Computed values

Ag1 Au2 Mg4 Rh1 (R-3m), neutral point defect Vac_Au, 32 atoms per supercell, pure elements as reference by PBEsol => formation energy 1.66 eV
Co1 Cr2 (I4/mmm), neutral point defect Vac_Co, Co-rich case, periodic cell with 27 atoms by r2SCAN => formation energy 2.38 eV
Mg1 O6 Sn3 Zn2 (Cm), neutral point defect Vac_Zn (site 2 of 2), 24 atoms per supercell, pure elements as reference by SevenNet-l3i5+D3(BJ) (machine-learned potential) => formation energy 2.53 eV
Bi1 K1 Mg1 (P4/nmm), neutral point defect Vac_K, 24 atoms per supercell, pure elements as reference by MACE-MPA-0 (machine-learned potential) => formation energy 1.29 eV
Cu2 Hf1 Pd5 (C2/m), neutral point defect Vac_Pd (next to 4 Hf and 8 Pd), 32 atoms per supercell, pure elements as reference by r2SCAN => formation energy 2.12 eV
AgTlI2 (I4/mcm), neutral Li interstitial, 32-atom cell, from the pure elements by PBEsol => formation energy -0.36 eV
Br6 Ge1 Sb1 Tl1 (P312), neutral point defect O_i, 27 atoms per supercell, pure elements as reference by r2SCAN => formation energy 2.71 eV
CaLaRh2 (P4/mmm), neutral Rh-on-La antisite, 32-atom cell, from the pure elements by MS-PBEl (remark: doubtful: it includes the strain energy of another functional's geometry) => formation energy 2.94 eV
Ag1 Se3 Sr1 Y1 (C2/m), neutral point defect Se_Ag, 36 atoms per supercell, pure elements as reference by PBEsol (remark: doubtful) => formation energy 1.17 eV
Au1 Ba2 Cu1 O4 (P4/mmm), neutral point defect Cu_i, 32 atoms per supercell, pure elements as reference by HSE06 (remark: doubtful: it includes the strain energy of another functional's geometry) => formation energy -1.76 eV
A15 Fe, neutral point defect Vac_Fe (12-fold site), 32 atoms per supercell, pure elements as reference by r2SCAN+rVV10 => formation energy 2.22 eV
As3 Ga1 In4 Sb2 (Cm), neutral point defect Vac_In (site 4 of 4), 30 atoms per supercell, pure elements as reference by optPBE-vdW (remark: doubtful: it includes the strain energy of another functional's geometry) => formation energy 2.04 eV
Au3 Cu1 Mg4 (R-3m), neutral point defect Vac_Au (8-fold site), 32 atoms per supercell, pure elements as reference by HSE06 (remark: doubtful: it includes the strain energy of another functional's geometry) => formation energy 1.02 eV
Pb6SnS7 (Immm), neutral Sn-on-Pb antisite (site 3 of 3), 28-atom cell, from the pure elements by MACE-MPA-0 (machine-learned potential) => formation energy 0.31 eV
Cu2 In2 Ni1 Rh1 Zr2 (P-4m2), neutral point defect In_Ni, 32 atoms per supercell, pure elements as reference by r2SCAN => formation energy 1.15 eV
ordered Sn0.8Ge0.2Se2 (P-3m1), neutral point defect Li_i, 45 atoms per supercell, pure elements as reference by LDA (remark: doubtful: it includes the strain energy of another functional's geometry) => formation energy -1.98 eV
Al1 Cu1 Pd1 Rh1 (F-43m), neutral point defect Cu_Al, 32 atoms per supercell, pure elements as reference by PET-MAD-S 1.6 (machine-learned potential) => formation energy 2.50 eV
Mo4 Si3 Ta1 (C2/c), neutral point defect Vac_Mo, 32 atoms per supercell, pure elements as reference by r2SCAN => formation energy 2.33 eV
Ba2Ag6As5 (I4/mmm), neutral Ag vacancy (4-fold site), 26-atom cell, from the pure elements by HSE06 (remark: doubtful: it includes the strain energy of another functional's geometry) => formation energy 0.38 eV
Al1 Li1 O6 Pb2 (R3), neutral point defect Vac_Pb (site 1 of 2), 40 atoms per supercell, pure elements as reference by HSE06 (remark: doubtful: it includes the strain energy of another functional's geometry) => formation energy 8.68 eV
HfZr4TiN6 (P3m1), neutral N vacancy (site 6 of 6), 36-atom cell, from the pure elements by r2SCAN (remark: doubtful) => formation energy 3.60 eV
Si6 Ti3 V2 Zr1 (Pm), neutral point defect Va_Ti (next to 8 Si, 2 Ti and 2 V), 24 atoms per supercell, pure elements as reference by r2SCAN+SOC (remark: doubtful: it includes the strain energy of another functional's geometry) => formation energy 2.04 eV
Al3 Ta4 (P6/mmm), neutral point defect Vac_Ta (15-fold site), Al-rich case, periodic cell with 28 atoms by PBEsol => formation energy 2.70 eV
Sn2GeSi (Pm), neutral Sn vacancy (site 3 of 6), 24-atom cell, from the pure elements by PBEsol => formation energy 1.57 eV
Al8 Ni1 Y2 (P4/mmm), neutral point defect Al_Y, 33 atoms per supercell, pure elements as reference by rMS-RPBEl (remark: doubtful: it includes the strain energy of another functional's geometry) => formation energy 2.42 eV
S3 Sn1 Te1 V1 (P3m1), neutral point defect Va_V, 24 atoms per supercell, pure elements as reference by r2SCAN (remark: doubtful: it includes the strain energy of another functional's geometry) => formation energy 3.03 eV
Ge1 S2 Se6 Sn3 (P3m1), neutral point defect S_Se (site 2 of 6), 36 atoms per supercell, pure elements as reference by PET-OMAD-S+D3(BJ) (machine-learned potential) (remark: doubtful: it relaxed to a cell whose proportions differ from the given one's by over 8%) => formation energy -0.38 eV
Hf2 Mo3 N6 Ti1 (P1), neutral point defect Vac_N (site 1 of 2), 36 atoms per supercell, pure elements as reference by MACE-MPA-0 (machine-learned potential) => formation energy 2.04 eV
Ba7 Bi1 O2 Sb2 (I4/mmm), neutral point defect H_i, 24 atoms per supercell, pure elements as reference by HSE06 (remark: doubtful: it includes the strain energy of another functional's geometry) => formation energy -0.62 eV
La2 Sc1 Zn1 (P4mm), neutral point defect H_i, 32 atoms per supercell, pure elements as reference by HSE06 (remark: doubtful: it includes the strain energy of another functional's geometry) => formation energy -0.88 eV
As1 Na2 Tl1 (P2_1/m), neutral point defect Na_i, 32 atoms per supercell, pure elements as reference by PBEsol (remark: doubtful: the cells may differ in a second way, such as a distortion that only some of them made, so their differences needn't come from the stated change) => formation energy 0.28 eV
Al3 Sc2 Zn1 (Pmm2), neutral point defect Vac_Zn, 36 atoms per supercell, pure elements as reference by SevenNet-l3i5 (machine-learned potential) => formation energy 1.57 eV